1. ScZnInO4 [R3m], Zn_i (q = 0) center, 28-atom cell, μi = μi(pure element): PET-OMat-S (machine-learned potential) defect formation energy 3.05 eV
2. TiCoSi [Pnma], (100)-oriented surface, slab thickness = 12.2 Å: DFT-PBE DOS near EF (about ±0.2 eV) 0.951 states/eV per atom
3. CrTaO4 [Pmn21], (100) surface, 9.1 Å film: r2SCAN+rVV10 highest spin moment of any atom 2.343 μ_B
4. FeCo3Ni4B4 [Amm2]: DFT (r2SCAN) cell volume per atom 8.7 Å3/atom
5. Sc3SbAs2Se3Te6, atomically thin sheet: DFT-PBE formation energy from the elements -0.70 eV per atom
6. Ga3AlAs3Sb [Cm], (010) surface, 8.2 Å film: MACE-MPA-0 (machine-learned potential) surface formation energy 0.52 J m-2
7. HfZrS4 [C2/m], sheet, 1 layer: PET-OMAD-S+D3(BJ) (machine-learned potential) cleavage energy Ecl 0.67 J m-2
8. Ru2GeSi [P21], (001) surface, 9.6 Å film: DFT-PBE surface formation energy 2.09 J m-2
9. ZrTi2N3 [Immm], (010)-oriented surface, slab thickness = 6.6 Å: PET-OMAD-S (machine-learned potential) surface formation energy 1.33 J m-2
10. Au4PbSiP4 [Amm2]: WC DOS near EF (about ±0.4 eV) 0.272 states/eV per atom
11. wurtzite aluminum nitride, (10-10)-oriented surface, slab thickness = 5.4 Å: PBEsol+D3(BJ) (remark: doubtful: it includes the strain energy of another functional's geometry) surface formation energy 2.57 J m-2
12. TaWN2 [P-6m2], (11-20)-oriented surface, slab thickness = 7.3 Å: DFT-PBEsol DOS near EF (about ±0.2 eV) 0.444 states/eV per atom
13. Zr2PbSiO8 [I-4m2]: mBJ (remark: doubtful) orientationally averaged effective hole mass (harmonic average) 1.701 m₀
14. Sb4Se3Te3, Cl substituting for Te (site 3 of 3) in a sheet, 1 in 6: PET-OMat-S (machine-learned potential) energy of substitution -0.59 eV
15. Th3Al2 [P4/mbm], Th_i (q = 0) center, Th-rich limit, 30-atom supercell: DFT-PBEsol defect formation energy 2.72 eV
16. Ta2W2TiC5 [I4/mmm]: PET-MAD-S 1.6 (machine-learned potential) formation energy from the elements -0.45 eV per atom